revPBE run on CsMn2P2 in I4/mmm finished: magnetic moment = 0.74 μB/atom
DFT (PBEsol) run on TiGeO4 in Cmmm, (010) surface, 6.4 Å film finished: surface energy = 0.76 J/m2
SevenNet-0 (machine-learned potential) run on KLiTa2O6 in C2, neutral Ta vacancy (site 1 of 2), 30-atom cell, from the pure elements finished: formation energy = 15.39 eV
DFT (PBEsol) run on BiNa(1 1 0) surface in P4/mmm, 9.7 Å thick film finished: density of states within about 0.2 eV of the Fermi level = 0.446 states/eV per atom
rev-vdW-DF2 run on CSi3 in R3m, Al atom occupying a Si lattice site (next to 3 C), site fraction 1/21 finished: density of states within about 0.4 eV of the Fermi level = 0.145 states/eV per atom
DFT-LDA run on SnSTe in P3m1, neutral Te-on-S antisite (site 1 of 2), 24-atom cell finished: density of states within about 0.4 eV of the Fermi level = 0.362 states/eV per atom
DFT (PBE) run on BCo(0 0 1) surface in Pnma, 5.9 Å thick film finished: surface energy = 3.04 J/m2
DFT (PBE) run on CuPt, film, in (11-20) orientation,, thickness ≈ 10 Å, indexed as {110} in the underlying cubic cell, Co substituted for the outermost Cu finished: mean distance to the nearest neighbour = 2.591 Å, height between the outermost atoms = 8.059 Å, distance from a replaced site to the nearest atom of the rest of the film = 2.528 Å
r2SCAN meta-GGA run on Cd3SSeTe in P3m1, As atom occupying a S lattice site (site 2 of 2), site fraction 1/6 finished: lattice constant a = 4.362 Å, lattice constant c = 21.67 Å, mean distance from the doped site to its 4 nearest neighbours = 2.589 Å, change in volume per atom = 0.116 %
DFT (PBEsol) run on YNbSi4 in Amm2, neutral Nb vacancy, 30-atom cell finished: density of states within about 0.4 eV of the Fermi level = 0.321 states/eV per atom
DFT (PBE) run on D023 Al3Hf in I4/mmm finished: density of states within about 0.2 eV of the Fermi level = 0.274 states/eV per atom
r2SCAN meta-GGA run on C2Hf3N4Ti3 in Cm, Pb atom occupying a Ti lattice site (next to 1 C and 5 N), site fraction 1/9 finished: substitution energy = 7.64 eV
DFT-LDA run on CuSn4(1 1 0) surface in Ccce, 11.1 Å thick film finished: work function = 4.46 eV
DFT (PBEsol) run on SZn in R3m, P atom occupying a S lattice site, doped at 1 in 16, biaxially strained by -1% in the (111) plane finished: substitution energy = 2.42 eV
LAK run on GeSe6Sn2 in P-31m, 2D sheet, 1 ML finished: electron affinity = 5.21 eV
MACE-MPA-0 (machine-learned potential) run on GeO8SiSn2 in Imm2 finished: volume = 10.7 Å³/atom